crystal; space group; theory; remark; energy relative to the composition-weighted average of Ru3Mo3Ni2 and Ru3Ta3Ni2 in their P4mm forms [meV/atom]
Ru6Ta3Mo3Ni4; No. 42; r2SCAN+rVV10; doubtful: it includes the strain energy of another functional's geometry; -28.07